{"formula": "Au2CuAgIn4Te8", "sg": "Amm2", "case": "+3% biaxial strain in the (001) plane, other dimensions held", "xc": "r²SCAN", "average nearest-neighbor distance [Å]": 2.774, "minimum distance from Ag to its nearest neighbors [Å]": 2.817, "longest Ag bond length in the first coordination shell [Å]": 2.822}